r2SCAN predicts that Nb2Cr3B4 [P21/c] has a B–B nearest-neighbor distance of 1.86 Å, a closest Cr–B contact distance of 2.15 Å and a closest Nb–B contact distance of 2.36 Å. r2SCAN+rVV10 predicts that C12H18BBrN3P [P-1] has a closest C–Br contact distance of 1.90 Å. r2SCAN predicts that CuInF5 [C2/c] has a closest Cu–F contact distance of 1.88 Å and a closest In–F contact distance of 2.05 Å. r2SCAN+rVV10 predicts that LiTl2SnI5 [#36] has a closest Li–I contact distance of 2.67 Å, a closest Sn–I contact distance of 3.12 Å and a closest Tl–I contact distance of 3.41 Å. r2SCAN+rVV10 gives C12H11BrO2 [P21] a closest C–H contact distance of 1.08 Å, a closest C–O contact distance of 1.23 Å, a C–C nearest-neighbor distance of 1.36 Å and a closest C–Br contact distance of 1.90 Å. r2SCAN predicts that Ca3Pd5Al2 [#127] has a closest Pd–Al contact distance of 2.48 Å, a closest Ca–Al contact distance of 2.99 Å and a closest Ca–Pd contact distance of 3.02 Å. r2SCAN gives Mg8NiAu2 [#12] a closest Mg–Ni contact distance of 2.59 Å and a closest Mg–Au contact distance of 2.74 Å. r2SCAN gives Cu8Al2Si [#12] a closest Cu–Si contact distance of 2.47 Å, a closest Cu–Al contact distance of 2.50 Å and a Cu–Cu nearest-neighbor distance of 2.50 Å. r2SCAN+rVV10 gives Ba2MgThSe5 [#36] a closest Mg–Se contact distance of 2.51 Å, a closest Th–Se contact distance of 2.89 Å and a closest Ba–Se contact distance of 3.19 Å. r2SCAN+U predicts that CoGaCrO4 [#91] has a closest Co–O contact distance of 1.99 Å, a closest Ga–O contact distance of 1.99 Å and a closest Cr–O contact distance of 2.00 Å. r2SCAN gives HfCo4Ga [F-43m] a Co–Co nearest-neighbor distance of 2.39 Å, a closest Co–Ga contact distance of 2.81 Å and a closest Hf–Co contact distance of 2.81 Å. r2SCAN predicts that BaIn3 [#194] has an In–In nearest-neighbor distance of 3.12 Å and a closest Ba–In contact distance of 3.60 Å.